r2SCAN+rVV10 predicts that one Ne atom in amorphous TiSi2O6 (at one cell's bottleneck, in a ring of 2 Ti, 4 Si and 6 O atoms, centred 1.91 Å from the nearest atom of the undisturbed glass, closest contact Ne to O 2.45 Å, at the transition state) (remark: a learned potential made the glass) has a Bader charge of Ne of -0.03 e, a largest displacement of an atom of the glass of 0.57 Å and a strain energy of the glass of 0.21 eV.
r2SCAN gives an In atom (neighbours O at 2.11, 2.24, 2.24, 2.33 and 2.38 Å; H at 1.76 Å; nearest metal Zn at 3.13 Å; 1.76 Å from the defect) at interstitial H (charge -1; as H on metal; nearest metals In at 1.8 Å, Zn at 2.7 Å, In at 2.9 Å, In at 3.3 Å and Ga at 3.3 Å) in amorphous phase of In-Ga-Zn-O with 10:1:1 cation stoichiometry (remark: not checked against measurements; a learned potential made the glass; the structure isn't a minimum in HSE06; usually not the lowest form at this charge; without the cell's charged background, about 0.2 eV higher per unit of positive charge; with the core hole its sign may differ) an initial-state In 1s binding-energy shift (relative to its element's mean in the defect-free film) of 0.11 eV and an initial-state In 1s binding-energy shift (relative to the same atom without the defect) of -0.71 eV.
HSE06 ΔSCF on r2SCAN geometries predicts that a Ga atom (with a share of the trapped electrons; neighbours O at 1.86, 1.87 and 1.94 Å; nearest metal Ga at 2.41 Å; 3.94 Å from the defect) at interstitial H (charge -1; as a hydroxyl; nearest metals Ga at 2.4 Å, Ga at 2.5 Å, Ga at 2.6 Å, Ga at 3.1 Å and Ga at 3.2 Å) in non-crystalline Ga-Zn oxide of metal composition Ga:Zn = 5:1 (remark: not checked against measurements; a learned potential made the glass; metals trap two of the electrons; includes a lasting rearrangement of the glass; without the cell's charged background, about 0.2 eV higher per unit of positive charge) has a core-level Ga 2p binding-energy shift (relative to its element's mean in the defect-free film) of -0.35 eV.
optB88-vdW on rev-vdW-DF2 geometries predicts that an ordered monolayer of the carboxylic acid C12H24O2 (R-COOH → RCOO* + ½ H2, R = undecyl) on clean aluminum (111) surface (remark: this kind of calculation missed its lab check) has a packing density with the lowest energy per molecule (out of 3.63, 4.15 and 4.84) of 4.15 molecules/nm².
HSE06-D3(BJ)//r2SCAN+rVV10 predicts that the etch step *Al + *NH2 + HCl(g) → *Al-Cl + NH3(g) (HCl turning NH2 into NH3; once the site has reacted with 1 HCl) on F/H-terminated AlN(10-10) (one F per surface Al, one H per surface N) (0.93 nm² surface cell) (remark: not checked against measurements; includes the relief of any strain from the step before) has a reaction energy (from the separated reactants to the separated products) of -0.43 eV and a reaction energy (from the separated reactants to the adsorbed products, before desorption) of -0.23 eV.
HSE06 ΔSCF on r2SCAN+rVV10 geometries predicts that a Ti atom (bonded to 4 Cl, and to Ge of the surface) of intact adsorbed TiCl4 on bare Ge(100) slab with p(2×2) dimer buckling (surface concentration Γ = 0.78 nm⁻²) (remark: not checked against measurements; less sure, as electrons probably drifted into a level that the hole pulls down; less sure for a transition metal in a compound) has a core-level Ti 2p3/2 binding-energy shift (relative to Ti bonded to 4 Cl in gaseous TiCl4) of -4.21 eV.
HSE06 on r2SCAN+rVV10 geometries predicts that orthorhombic antipolar HfO2 (space group No. 61, Pbca) containing magnesium on 3.12% and molybdenum on 3.12% of its cation sites (stress-free, Hf30MgMoO64 SQS supercell, one configuration) (remark: not checked against measurements) has an energy relative to the polar Pca21 phase of -11.7 meV per formula unit.
PBE0-D3(BJ)/SMD//B3LYP-D4 with no outer waters gives the aqueous conversion of [As(C3H2O4)(OH)2]⁻ (seesaw, singlet, ligand bound by 2 carboxyl O) to [AsO(C3H2O4)]⁻ (trigonal pyramidal, singlet, ligand bound by 2 carboxyl O) (balanced by liquid water; ligand, in any protonation state: malonate) (remark: not checked against measurements) a standard Gibbs energy change at 25 °C of 11.8 kJ/mol.